| crystal | space group | case | method | remark | energy relative to the Cm order with 48% unlike pairs [meV/atom] |
|---|---|---|---|---|---|
| In₂Ga₅As₇ | #8 | Cm-ordered, unlike-pair fraction 38% | MS2 | doubtful: it includes the strain energy of another functional's geometry | 2.674 |